First-principles data

| compound | case | theory | remark | site-projected s spin magnetisation (PAW sphere) [electrons] | p component of the local spin magnetization in the PAW sphere [electrons] | d-orbital spin population in the atom's PAW sphere [electrons] |
|---|---|---|---|---|---|---|
| melt-quenched amorphous InGaZnO$_4$ (quench rate 3 K/ps) | In atom (neighbours O at 2.08, 2.11, 2.21, 2.22, 2.26 and 2.58 Å; nearest metal Ga at 3.06 Å; 4.84 Å from the defect) at an O vacancy (charge +1; the missing O was bonded to 1 In, 1 Ga and 1 Zn; nearest metals In at 1.8 Å, Ga at 2.2 Å, Zn at 2.2 Å, Zn at 2.8 Å and Ga at 3.0 Å) | LAK on r²SCAN geometries | a learned potential made the glass; it may ionize in a larger cell; this form is never the stable one in HSE06 | 0.002 | 0.000 | 0.000 |